First-principles data

initially clean m-WO3(001) after O → 2 Br exchange at 2.8 O sites per nm², surface unit cell of 1.08 nm² / r2SCAN+rVV10 (remark: from a provisional projection) / ICOHP(Br-W), mean for added Br bonded to 1 W -4.42 eV / ⟨ICOBI⟩(Br–W), added Br, CN_W = 1 0.86